First-principles data

crystal  space group  case  lab value  method  remark  result
vacancy-ordered double perovskite caesium hexachloroplatinate  -  uniaxial strain ε = +1.6% along [110]  unstrained Cs2PtCl6 (cubic I1_1, Fm-3m): refractive index = 1.757 (at 589 nm)  DFT-PBEsol  -  lowest zone-center optical phonon frequency (negative if imaginary) 45.79 cm-1; mean electronic dielectric constant ε_∞ 3.220; long-wavelength index of refraction (isotropic average) 1.794
Mo2RuCo  P4/mmm  -  -  DFT-PBEsol  -  lowest zone-center optical phonon frequency (negative if imaginary) 122.3 cm-1
NbWPt6  P4/mmm  -  -  MACE-MPA-0 (machine-learned potential)  -  lowest zone-center optical phonon frequency (negative if imaginary) 75.16 cm-1
C8H5FN2O6  P-1  -  -  rVV10  -  lowest zone-center optical phonon frequency (negative if imaginary) 24.71 cm-1
AuIn2AsS2  I-4m2  -  -  DFT-PBEsol  -  lowest zone-center optical phonon frequency (negative if imaginary) -30.04 cm-1
CsNaMg2P2  P4mm  -  -  MACE-MPA-0 (machine-learned potential)  -  lowest zone-center optical phonon frequency (negative if imaginary) 56.78 cm-1
strontium plumbate  R-3c  -  -  DFT-PBEsol  -  lowest zone-center optical phonon frequency (negative if imaginary) -94.32 cm-1
Sc5TiZn6  Immm  -  -  DFT-PBEsol  -  lowest zone-center optical phonon frequency (negative if imaginary) 45.03 cm-1
BiPOS2  P4/nmm  -  -  BEEF-vdW  -  lowest zone-center optical phonon frequency (negative if imaginary) -402.5 cm-1
Cu2HgGeS3Se  Cm  -  -  PET-OMAD-S (machine-learned potential)  -  lowest zone-center optical phonon frequency (negative if imaginary) 36.93 cm-1
CaPt3B  P4mm  -  -  PET-OMat-S (machine-learned potential)  -  lowest zone-center optical phonon frequency (negative if imaginary) 85.57 cm-1
FePt2Mn  Pmmm  -  -  DFT-PBEsol  not the ground state  lowest zone-center optical phonon frequency (negative if imaginary) 90.81 cm-1
Y2CoCrO6  R-3  -  -  SevenNet-l3i5 (machine-learned potential)  -  lowest zone-center optical phonon frequency (negative if imaginary) -94.32 cm-1
Zn3CuSe4  P-43m  -  -  DFT-PBEsol  -  lowest zone-center optical phonon frequency (negative if imaginary) 65.90 cm-1
Sr3Sc2O6  I4/mmm  -  -  SG4  -  lowest zone-center optical phonon frequency (negative if imaginary) 63.22 cm-1; mean electronic dielectric constant ε_∞ 4.108; long-wavelength index of refraction (isotropic average) 2.027; double refraction (n_e − n_o) -0.012
Fe6CoPt2Ni3  P4mm  -  -  PET-OMat-S (machine-learned potential)  -  lowest zone-center optical phonon frequency (negative if imaginary) 47.94 cm-1
GaCoF6  R-3  -  -  CHGNet 0.3.0 (machine-learned potential)  -  lowest zone-center optical phonon frequency (negative if imaginary) 101.6 cm-1
potassium hexafluorobismuthate  R-3  -  -  BLYP+U  -  lowest zone-center optical phonon frequency (negative if imaginary) 51.50 cm-1
Co4Pd3Ni2  C2/m  -  -  PET-OMat-S (machine-learned potential)  -  lowest zone-center optical phonon frequency (negative if imaginary) 120.8 cm-1
Y2Co4Si3P  P4mm  -  -  PET-OMat-S (machine-learned potential)  -  lowest zone-center optical phonon frequency (negative if imaginary) 121.4 cm-1
BaAuSn  P63/mmc  -  -  PET-OMat-S (machine-learned potential)  -  lowest zone-center optical phonon frequency (negative if imaginary) 27.84 cm-1
Ca4As2HBr  R-3m  -  -  DFT-PBEsol  -  lowest zone-center optical phonon frequency (negative if imaginary) 57.29 cm-1
Ru2Cu7  Immm  -  -  MACE-MPA-0 (machine-learned potential)  -  lowest zone-center optical phonon frequency (negative if imaginary) 47.55 cm-1
Ti6In2C  Fm-3m  -  -  MACE-MPA-0 (machine-learned potential)  -  lowest zone-center optical phonon frequency (negative if imaginary) 84.93 cm-1